| compound | space group | case | theory | result |
|---|---|---|---|---|
| MgCr4Se8 | R3m | using the MgCr4S8 cell parameters | PBE | mean distance to the nearest neighbour 2.434 Å; mean distance from the Se site to its first shell of neighbours 2.471 Å |
| PbGeAs2 | R3m | on the lattice of PbSiAs2 | PBEsol | mean distance to the nearest neighbour 2.586 Å; mean distance from the Ge site to its 4 nearest neighbours 2.543 Å |